Calculated properties

| Compound | Symmetry | Functional | Result |
|---|---|---|---|
| monoclinic NiC2O4 | P21/c | r²SCAN+U | Bader volume averaged over Ni sites 9.4 Å³; Bader volume averaged over C sites 3.7 Å³; Bader volume averaged over O sites 13.0 Å³ |
| tetragonal Au7GaBi2 | P-4m2 | DFT-r2SCAN | Bader volume averaged over Au sites 20.9 Å³; Bader volume averaged over Ga sites 14.3 Å³; Bader volume averaged over Bi sites 23.9 Å³ |
| tetragonal Sr2Cu4Ga3Sn | P-4m2 | DFT-r2SCAN | Bader volume averaged over Sr sites 18.6 Å³; Bader volume averaged over Cu sites 18.2 Å³; Bader volume averaged over Ga sites 20.1 Å³; Bader volume averaged over Sn sites 25.0 Å³ |
| orthorhombic LaIrSn2 | Cmcm | DFT-r2SCAN | Bader volume averaged over La sites 22.9 Å³; Bader volume averaged over Ir sites 25.1 Å³; Bader volume averaged over Sn sites 23.6 Å³ |